Task: estimate the DFT-PBEsol result for the barium molybdenum tungsten oxide BaMoWO6 in P-31m (remark: doubtful: a missing or small moment may come from starting with too little spin, or none).
Answer: net magnetic moment 0.12 μB per atom